Calculated properties

Q: What does hybrid DFT (HSE06) give for Sn on Ge's site next to a vacancy of Si in zinc-blende SiGe in F-43m (an ordered alloy, charge 0, spin 1, about C3v symmetry, nucleus: Si with 4 Ge at 2.39 to 2.41 Å, 2.4 Å from the atom with the most spin, mean of 6 alike) (remark: the ground state is unsure; probably depends on the cell's size; the isotropic part lacks core polarization)?
A: The smallest-magnitude principal value of the ²⁹Si hyperfine tensor is -0.78 MHz, the ²⁹Si A-tensor principal component of second-largest magnitude is -1.40 MHz and the largest-magnitude principal component of A(²⁹Si) is -8.33 MHz.

Q: What does hybrid DFT (HSE06) give for Cu at an interstitial site in Si (charge 0, spin 1/2, about Td symmetry, nucleus: Si with 4 Si at 2.36 to 2.39 Å and 1 Cu at 2.42 Å, 2.42 Å from the atom with the most spin, mean of 4 alike) (remark: probably depends on the cell's size; the isotropic part lacks core polarization)?
A: The smallest-magnitude principal value of the ²⁹Si hyperfine tensor is -27.1 MHz, the ²⁹Si A-tensor principal component of second-largest magnitude is -28.2 MHz and the largest-magnitude principal component of A(²⁹Si) is -28.2 MHz.

Q: What does hybrid DFT (HSE06) give for vanadium (V, which isn't a vacancy) on Si's site next to interstitial H in 4H-SiC in P63mc (4H polytype, charge -2, spin 1, on the quasi-cubic site of Si, about Cs symmetry, nucleus: Si with 4 C at 1.83 to 1.90 Å, 3.16 Å from the atom with the most spin, mean of 3 alike) (remark: the isotropic part lacks core polarization)?
A: The smallest-magnitude principal value of the ²⁹Si hyperfine tensor is -13.7 MHz, the ²⁹Si A-tensor principal component of second-largest magnitude is -13.9 MHz and the largest-magnitude principal component of A(²⁹Si) is -15.8 MHz.

Task: estimate the hybrid DFT (HSE06) result for Se substituting for N in β-Si3N4 (charge -2, spin 1/2, on the N site with 3 Si at a mean 1.74 Å, about C1 symmetry, nucleus: Si with 4 N at 1.71 to 1.74 Å, 3.02 Å from the atom with the most spin) (remark: this charge is never the stable one; the isotropic part lacks core polarization).
Answer: smallest-magnitude principal value of the ²⁹Si hyperfine tensor -57.1 MHz, ²⁹Si A-tensor principal component of second-largest magnitude -57.2 MHz and largest-magnitude principal component of A(²⁹Si) -66.5 MHz

Task: estimate the hybrid DFT (HSE06) result for a Si–F defect pair (Si_Hf–F_O) in o-HfO2 in Pca2_1 (charge 0, spin 1/2, on the O site with 3 Hf at a mean 2.10 Å, about C1 symmetry, nucleus: Si with 3 O at 1.69 to 1.72 Å, part of the defect and with the most spin) (remark: this charge is never the stable one; the electron may be partly the host's own; the isotropic part lacks core polarization).
Answer: smallest-magnitude principal value of the ²⁹Si hyperfine tensor -1643 MHz, ²⁹Si A-tensor principal component of second-largest magnitude -1646 MHz and largest-magnitude principal component of A(²⁹Si) -1818 MHz

Task: estimate the hybrid DFT (HSE06) result for F on O's site next to P on Si's site in HfSiO4 in I41/amd (charge -1, spin 1/2, about C1 symmetry, nucleus: Si with 4 O at 1.66 to 1.74 Å and 1 P at 2.45 Å, 2.45 Å from the atom with the most spin) (remark: this charge is never the stable one; the isotropic part lacks core polarization).
Answer: smallest-magnitude principal value of the ²⁹Si hyperfine tensor -30.6 MHz, ²⁹Si A-tensor principal component of second-largest magnitude -30.7 MHz and largest-magnitude principal component of A(²⁹Si) -43.3 MHz